Calculated properties

Within DFT (r2SCAN), AuSbTe (space group Pnma, #62) is found to have a formation energy from the elements of -0.09 eV/atom.